Formula  Space group  Case  Theory  Result
Ho2SiO4Se  Pbcm  at 300 K  r2SCAN meta-GGA  lattice thermal conductivity (κl) along [100] 2.4 W m⁻¹ K⁻¹; b-axis lattice thermal conductivity 3.9 W m⁻¹ K⁻¹; lattice thermal conductivity along the c axis 2.2 W m⁻¹ K⁻¹
PtSiS  Pca21  at 600 K  r2SCAN meta-GGA  lattice thermal conductivity (κl) along [100] 17 W m⁻¹ K⁻¹; b-axis lattice thermal conductivity 12 W m⁻¹ K⁻¹; lattice thermal conductivity along the c axis 18 W m⁻¹ K⁻¹
LuO2H2Cl  P21/m  at 300 K  r²SCAN+rVV10  lattice thermal conductivity (κl) along [100] 5.2 W m⁻¹ K⁻¹; b-axis lattice thermal conductivity 8.6 W m⁻¹ K⁻¹; lattice thermal conductivity along the c axis 3.2 W m⁻¹ K⁻¹
ZrTeSeS  P21/m  at 300 K  r²SCAN+rVV10  lattice thermal conductivity (κl) along [100] 4.7 W m⁻¹ K⁻¹; b-axis lattice thermal conductivity 6.9 W m⁻¹ K⁻¹; lattice thermal conductivity along the c axis 1.3 W m⁻¹ K⁻¹
MoPO4F  C2/m  at 600 K  r²SCAN+U  phonon thermal conductivity (κph) 2.6 W m⁻¹ K⁻¹; kL (no isotope scattering) 2.6 W m⁻¹ K⁻¹; κph with boundary scattering for 100 nm grains 2.4 W m⁻¹ K⁻¹; thermal diffusivity of the lattice 0.95 mm²/s; CV/V 2.77 MJ/(m³ K); Cv-weighted anharmonic phonon linewidth as % of frequency 5.4
Fe2ScSi2  Pbcm  at 600 K  r2SCAN meta-GGA  lattice thermal conductivity (κl) along [100] 6.3 W m⁻¹ K⁻¹; b-axis lattice thermal conductivity 7.0 W m⁻¹ K⁻¹; lattice thermal conductivity along the c axis 9.3 W m⁻¹ K⁻¹
NiKAsO4  R-3  at 600 K  r²SCAN+U  phonon thermal conductivity (κph) 2.4 W m⁻¹ K⁻¹; kL (no isotope scattering) 2.4 W m⁻¹ K⁻¹; κph with boundary scattering for 100 nm grains 1.9 W m⁻¹ K⁻¹; thermal diffusivity of the lattice 0.94 mm²/s; CV/V 2.59 MJ/(m³ K); Cv-weighted anharmonic phonon linewidth as % of frequency 4.4
δ-strontium metasilicate  -  at 600 K  r2SCAN meta-GGA  phonon thermal conductivity (κph) 1.5 W m⁻¹ K⁻¹; kL (no isotope scattering) 1.5 W m⁻¹ K⁻¹; κph with boundary scattering for 100 nm grains 1.3 W m⁻¹ K⁻¹; thermal diffusivity of the lattice 0.57 mm²/s; CV/V 2.59 MJ/(m³ K); Cv-weighted anharmonic phonon linewidth as % of frequency 4.3
GeSi  C2/m  at 600 K  r2SCAN meta-GGA  phonon thermal conductivity (κph) 21 W m⁻¹ K⁻¹; kL (no isotope scattering) 22 W m⁻¹ K⁻¹; κph with boundary scattering for 100 nm grains 7.4 W m⁻¹ K⁻¹; thermal diffusivity of the lattice 11 mm²/s; CV/V 1.82 MJ/(m³ K); Cv-weighted anharmonic phonon linewidth as % of frequency 0.97
Na2BeB2O5  C2/c  at 300 K  r2SCAN meta-GGA  lattice thermal conductivity (κl) along [100] 3.4 W m⁻¹ K⁻¹; b-axis lattice thermal conductivity 3.3 W m⁻¹ K⁻¹; lattice thermal conductivity along the c axis 2.6 W m⁻¹ K⁻¹
NaCsTe  P4/nmm  at 300 K  r²SCAN+rVV10  lattice thermal conductivity (κl) along [100] 1.5 W m⁻¹ K⁻¹; b-axis lattice thermal conductivity 1.5 W m⁻¹ K⁻¹; lattice thermal conductivity along the c axis 0.85 W m⁻¹ K⁻¹
AuCuSe2S2  P21/m  at 300 K  r2SCAN meta-GGA  phonon thermal conductivity (κph) 5.0 W m⁻¹ K⁻¹; kL (no isotope scattering) 5.0 W m⁻¹ K⁻¹; κph with boundary scattering for 100 nm grains 2.8 W m⁻¹ K⁻¹; thermal diffusivity of the lattice 2.8 mm²/s; CV/V 1.81 MJ/(m³ K); Cv-weighted anharmonic phonon linewidth as % of frequency 1.8
AlGaZnTeSe3  P1  at 600 K  r²SCAN+rVV10  phonon thermal conductivity (κph) 3.6 W m⁻¹ K⁻¹; kL (no isotope scattering) 3.7 W m⁻¹ K⁻¹; κph with boundary scattering for 100 nm grains 2.3 W m⁻¹ K⁻¹; thermal diffusivity of the lattice 2.3 mm²/s; CV/V 1.60 MJ/(m³ K); Cv-weighted anharmonic phonon linewidth as % of frequency 1.9
KGeON  Pca21  at 300 K  r2SCAN meta-GGA  phonon thermal conductivity (κph) 4.1 W m⁻¹ K⁻¹; kL (no isotope scattering) 4.2 W m⁻¹ K⁻¹; κph with boundary scattering for 100 nm grains 2.8 W m⁻¹ K⁻¹; thermal diffusivity of the lattice 2.0 mm²/s; CV/V 2.10 MJ/(m³ K); Cv-weighted anharmonic phonon linewidth as % of frequency 2.1
ThLiKSe3  Cmcm  at 300 K  r²SCAN+rVV10  phonon thermal conductivity (κph) 1.6 W m⁻¹ K⁻¹; kL (no isotope scattering) 1.6 W m⁻¹ K⁻¹; κph with boundary scattering for 100 nm grains 1.2 W m⁻¹ K⁻¹; thermal diffusivity of the lattice 1.1 mm²/s; CV/V 1.39 MJ/(m³ K); Cv-weighted anharmonic phonon linewidth as % of frequency 3.3
manganese orthogermanate  Pnma  at 600 K  r²SCAN+U  lattice thermal conductivity (κl) along [100] 1.3 W m⁻¹ K⁻¹; b-axis lattice thermal conductivity 2.4 W m⁻¹ K⁻¹; lattice thermal conductivity along the c axis 2.5 W m⁻¹ K⁻¹
Cu2CdSiSe4  I-42m  at 300 K  r2SCAN meta-GGA  lattice thermal conductivity (κl) along [100] 3.5 W m⁻¹ K⁻¹; b-axis lattice thermal conductivity 3.5 W m⁻¹ K⁻¹; lattice thermal conductivity along the c axis 3.1 W m⁻¹ K⁻¹
Al2Mg2S5  P-3m1  at 300 K  r²SCAN+rVV10  phonon thermal conductivity (κph) 11 W m⁻¹ K⁻¹; kL (no isotope scattering) 11 W m⁻¹ K⁻¹; κph with boundary scattering for 100 nm grains 7.1 W m⁻¹ K⁻¹; thermal diffusivity of the lattice 6.0 mm²/s; CV/V 1.80 MJ/(m³ K); Cv-weighted anharmonic phonon linewidth as % of frequency 1.3
post-perovskite sodium zinc fluoride  -  at 300 K  r2SCAN meta-GGA  lattice thermal conductivity (κl) along [100] 3.7 W m⁻¹ K⁻¹; b-axis lattice thermal conductivity 1.7 W m⁻¹ K⁻¹; lattice thermal conductivity along the c axis 3.0 W m⁻¹ K⁻¹
manganese dioxide  P42/m  at 600 K  r²SCAN+U  phonon thermal conductivity (κph) 19 W m⁻¹ K⁻¹; kL (no isotope scattering) 19 W m⁻¹ K⁻¹; κph with boundary scattering for 100 nm grains 12 W m⁻¹ K⁻¹; thermal diffusivity of the lattice 7.0 mm²/s; CV/V 2.68 MJ/(m³ K); Cv-weighted anharmonic phonon linewidth as % of frequency 1.1
MgSrP3O2N5  P21/c  at 300 K  r2SCAN meta-GGA  phonon thermal conductivity (κph) 3.9 W m⁻¹ K⁻¹; kL (no isotope scattering) 4.0 W m⁻¹ K⁻¹; κph with boundary scattering for 100 nm grains 2.8 W m⁻¹ K⁻¹; thermal diffusivity of the lattice 1.8 mm²/s; CV/V 2.14 MJ/(m³ K); Cv-weighted anharmonic phonon linewidth as % of frequency 1.4
AlZnON  Pca21  at 300 K  r2SCAN meta-GGA  phonon thermal conductivity (κph) 20 W m⁻¹ K⁻¹; kL (no isotope scattering) 21 W m⁻¹ K⁻¹; κph with boundary scattering for 100 nm grains 11 W m⁻¹ K⁻¹; thermal diffusivity of the lattice 8.1 mm²/s; CV/V 2.42 MJ/(m³ K); Cv-weighted anharmonic phonon linewidth as % of frequency 0.71
barium platinate  P63mc  at 600 K  r2SCAN meta-GGA  phonon thermal conductivity (κph) 4.8 W m⁻¹ K⁻¹; kL (no isotope scattering) 4.9 W m⁻¹ K⁻¹; κph with boundary scattering for 100 nm grains 4.3 W m⁻¹ K⁻¹; thermal diffusivity of the lattice 1.9 mm²/s; CV/V 2.48 MJ/(m³ K); Cv-weighted anharmonic phonon linewidth as % of frequency 3.3
ZnSrB2O5  C2  at 600 K  r2SCAN meta-GGA  phonon thermal conductivity (κph) 1.6 W m⁻¹ K⁻¹; kL (no isotope scattering) 1.7 W m⁻¹ K⁻¹; κph with boundary scattering for 100 nm grains 1.5 W m⁻¹ K⁻¹; thermal diffusivity of the lattice 0.56 mm²/s; CV/V 2.96 MJ/(m³ K); Cv-weighted anharmonic phonon linewidth as % of frequency 7.7